At the r2SCAN+rVV10 level, Rb3SmDy2S6 [C2/m] shows an E_f of -2.17 eV atom⁻¹.
At the r2SCAN+U level, InVF6 [P-31c] shows an E_f of -3.00 eV atom⁻¹.
According to r2SCAN+U, NaCu4O(PO4)2Cl [P2_1/c] has an E_f of -1.70 eV atom⁻¹.
At the r2SCAN+rVV10 level, Ba2SrBi2 [Ibam] shows an E_f of -1.09 eV atom⁻¹.
At the r²SCAN level, Ca2Pd4BiSb3 [P-4m2] shows an E_f of -0.71 eV atom⁻¹.
At the r2SCAN+rVV10 level, La8GeSe3S4 [R-3m] shows an E_f of -2.23 eV atom⁻¹.
At the r²SCAN level, Cs4Pu3O10 [Amm2] shows an E_f of -2.58 eV atom⁻¹.
At the r²SCAN level, Ba2MgAu7 [P-4m2] shows an E_f of -0.57 eV atom⁻¹.
According to r²SCAN, Sr4Nb3O10(PO4) [P1] has an E_f of -3.11 eV atom⁻¹.
According to r²SCAN, Bi2ScGaO6 [P2_1/c] has an E_f of -2.08 eV atom⁻¹.
At the r2SCAN+rVV10 level, CsTl2ZnCl5 [I4/mcm] shows an E_f of -1.60 eV atom⁻¹.
At the r²SCAN level, La4CoAg2 [C2/m] shows an E_f of -0.12 eV atom⁻¹.
At the r²SCAN level, Pd3AuGa [P-1] shows an E_f of -0.39 eV atom⁻¹.
According to r²SCAN, Sc3NiRh2Ga3 [P-62m] has an E_f of -0.84 eV atom⁻¹.
According to r2SCAN+rVV10, C14H15ClN2O2S [P-1] has an E_f of -0.18 eV atom⁻¹.
At the r²SCAN level, CaSnWO6 [P-31c] shows an E_f of -2.40 eV atom⁻¹.